First-principles data

| Crystal | Symmetry | System | Theory | Remark | Result |
|---|---|---|---|---|---|
| U(P2S6)2 | I41/a | (110) surface plane, terminated by half a plane of S, with half a plane of S, S, P, P, S, S, S, U, S, S, S, P, P, S and 2 S beneath | r2SCAN+rVV10 | - | m$_{loc}$ of the uppermost U sites 1.91 Bohr magnetons |
| monoclinic CdCu$_{2}$SiSe$_{3}$S(010) surface | Cm, no. 8 | terminated by Cu over Se, from the bulk band edges | hybrid DFT (HSE06) | - | electron affinity (EA) 4.3 eV |
| rhombohedral Rh$_{4}$FeSi$_{2}$(01-12) surface | R-3m, no. 166 | terminated by a half layer of Fe over 2 Rh | DFT (r2SCAN) | - | isotropic surface stress f (tensile positive) 2.6 N/m |
| orthorhombic HfInCuS$_{4}$ | Imma, no. 74 | In vacancy | hybrid DFT (HSE06) | further charges may be stable | trap level E$_{t}$ − E$_{v}$ (1+/1-) 0.56 eV; trap depth E$_{c}$ − E$_{t}$ (1+/1-) 0.74 eV; trap level E$_{t}$ − E$_{v}$ (1-/3-) 0.60 eV; trap depth E$_{c}$ − E$_{t}$ (1-/3-) 0.70 eV |
| epsilon-Cu3Sn | Cmcm | (010) surface, ending in Sn over Cu, 2 Cu, 2 Cu, Cu, Sn, Sn, Cu, 2 Cu, 2 Cu and Cu | DFT (r2SCAN) | - | change in distance of the outermost Sn atoms from the slab midplane on relaxation 0.05 Å |
| lithium niobate-type ZnGeO$_{3}$ | - | substitutional F on the O site, in the growth that favours it most | r2SCAN with HSE06 band edges | - | energy of defect formation with the Fermi level at the gap centre -0.59 eV |
| ZrTe | P-6m2 | (11-20) surface, ending in half a plane of ZrTe over ZrTe | DFT (r2SCAN) | - | change in distance of the outermost Zr atoms from the slab midplane on relaxation -0.72 Å; change in distance of the outermost Te atoms from the slab midplane on relaxation 0.38 Å |
| cubic Mg$_{3}$As$_{2}$ | Ia-3, no. 206 | - | r2SCAN with HSE06 band edges | - | p-type Fermi-level pinning energy relative to the valence band maximum 0.57 eV; n-type Fermi-level limit below the conduction band edge -0.54 eV |